DFT results

crystal & space group & functional & calculated energy gap [eV] \\
\hline
InGaCuO4 & Cm & SCAN & 0.00 \\